hydroxylated α-Al2O3(0001) termination with 15.3 μ-OH/nm², C atom (in C10H24N3W; bonded to 3 H and N; one of 2 alike) of the adsorbed product of the step O-H* + W(NtBu)2(NMe2)2 → O-W(NtBu)2(NMe2)* + HNMe2, coverage 0.73 per nm² | r²SCAN on r²SCAN+rVV10 geometries (remark: the product may have lower forms) | ground-state Bader charge of C: 0.40 e | Bader charge of C with the core hole (hole charge included): -0.75 e | screening electrons gained by the adsorbate with the core hole (Bader count, which overstates charge transfer): 0.12 | peak-to-peak variation of the initial-state carbon 1s shift among like atoms: 0.10 eV
clean (110) surface of tungsten, C atom (bonded to 3 H and N; one of 6 alike) of intact adsorbed SiH(NMe2)3, coverage 0.88 per nm² | r²SCAN on r²SCAN+rVV10 geometries (remark: at best metastable, as a reacted form is lower) | ground-state Bader charge of C: 0.29 e | Bader charge of C with the core hole (hole charge included): -0.81 e | screening electrons gained by the adsorbate with the core hole (Bader count, which overstates charge transfer): 0.56 | peak-to-peak variation of the initial-state carbon 1s shift among like atoms: 0.05 eV
clean (111) surface of iridium, C atom (in C7H9Ru; bonded to 3 C and Ru) of the adsorbed product of the step Ru(EtCp)2 → Ru(EtCp)* + EtCp*, coverage 0.98 per nm² | r²SCAN on r²SCAN+rVV10 geometries (remark: the product may have lower forms) | ground-state Bader charge of C: -0.07 e | Bader charge of C with the core hole (hole charge included): -1.19 e | screening electrons gained by the adsorbate with the core hole (Bader count, which overstates charge transfer): 0.88
(101) surface of α-cristobalite SiO2 with a single-silanol density of 4.9 nm⁻², C atom (in C5H14OSbSeSi; bonded to 2 H, O and C) of the adsorbed product of the step O-Sb(OEt)2* + Se(SiMe3)2 → O-Sb(OEt)(Se(SiMe3))* + SiMe3(OEt) (earlier: Sb(OEt)3 binds at O-H and loses OEt as EtOH), coverage 0.61 per nm² | r²SCAN on r²SCAN+rVV10 geometries (remark: the product may have lower forms; less sure, as electrons probably drifted into a level that the hole pulls down) | Bader charge of C with the core hole (hole charge included): -0.58 e | screening electrons gained by the adsorbate with the core hole (Bader count, which overstates charge transfer): 0.10
clean (0001) surface of titanium, C atom (in C6H12NSi2; bonded to 3 H and Si; C-Si 1.87 Å; one of 2 alike) of reacted SiMe3(NHSiMe3) (split into C6H12NSi2 (on Ti) and 7 × H (on Ti)), coverage 0.84 per nm² | r²SCAN on r²SCAN+rVV10 geometries (remark: other products may be lower; the hole is probably overscreened in this small cell; a charge-transfer final state, so the main line may lie higher) | Bader charge of C with the core hole (hole charge included): -1.38 e | screening electrons gained by the adsorbate with the core hole (Bader count, which overstates charge transfer): 0.55
hydroxylated bixbyite In2O3(111), with 3.4 bridging OH per nm², C atom (in CH4GaO; bonded to 3 H and Ga) of the adsorbed product of the step O-GaMe2* + H2O → O-GaMe(OH)* + CH4 (earlier: GaMe3 binds at O-H and loses Me as CH4), coverage 0.56 per nm² | r²SCAN on r²SCAN+rVV10 geometries (remark: the product may have lower forms) | ground-state Bader charge of C: -0.41 e | Bader charge of C with the core hole (hole charge included): -1.22 e | screening electrons gained by the adsorbate with the core hole (Bader count, which overstates charge transfer): 0.17
TaN [P-62m], C migration by the interstitial mechanism, at rest C takes a site of N and pushes that atom out, at the highest saddle for diffusion along [001], C next to 1 N, host N displaced off the lattice sites | r²SCAN | C Bader charge: -0.69 e | C Bader volume: 8.1 Å^3
one carbon atom introduced into the amorphous Ta50N32O18 structure, in one cell, at the highest saddle of the easiest endless path, with nearby atoms Ta 2.02, Ta 2.03, Ta 2.16, Ta 2.20 Å away | r²SCAN (remark: a learned potential made the glass) | net Bader charge of the carbon atom: -1.62 e | approximate partial volume of C: 8.9 Å^3 | maximum atomic displacement in the host (occurring for Ta): 0.50 angstrom